Calculated properties

gallium interstitial near the heterointerface of an amorphous Al$_{2}$O$_{3}$ film on amorphous InGaZn$_{4}$O$_{7}$, in a-InGaZn$_{4}$O$_{7}$, 1.0 Å from interface 1, nearest neighbours 5 O (q = +3) and 3 O + 1 Zn (q = +1); HSE06 (remark: one site in one model; the defect moves or rebonds away from this site); integrated spin density in charge state +2 1 Bohr magnetons; shortest bond length of the Ga atom, to O, charge state +2 1.848 Å; IAO charge of the Ga atom, charge state +2 0.71 e; peak single-atom spin from Hirshfeld population analysis, on Ga, in the +2 charge state 0.40 Bohr magnetons
near-interface V_Si in the HfO$_{2}$/SiO$_{2}$/Si(110) gate stack, 2.8 Å into the silicon beneath its SiO$_{2}$-covered top (110) surface (interface 1), position bonded to 4 Si; HSE06 (remark: one site in one model); integrated spin density in charge state -2 0.00 Bohr magnetons; shortest Si-Si distance across the vacancy in charge state -2 2.55 Å